optB88-vdW predicts that Sc5IrGa2 (I4/mmm) (remark: doubtful: it includes the strain energy of another functional's geometry) has a heat of formation of -0.6 eV atom⁻¹. DFT-r2SCAN predicts that Sr4Hg3Ga (Pmm2) has a heat of formation of -0.5 eV atom⁻¹. PET-OMat-S+D3(BJ) (machine-learned potential) predicts that GeGaSbSe (P3m1) has a heat of formation of -0.2 eV atom⁻¹. r2SCAN+rVV10 gives MgFeRh4Al2 (P4/mmm) a heat of formation of -0.8 eV atom⁻¹. DFT-HSE06 predicts that Pd6Cu2Zn (Fmmm) has a heat of formation of -0.3 eV atom⁻¹. DFT (LDA) predicts that Ca2MgCu2 (Immm) (remark: doubtful: it includes the strain energy of another functional's geometry) has a heat of formation of -0.1 eV atom⁻¹. DFT-PBEsol predicts that K2NaBi (P63/mmc) has a heat of formation of -0.4 eV atom⁻¹. r2SCAN+D3(BJ) gives VW3S7Te (P3m1) a heat of formation of -0.9 eV atom⁻¹.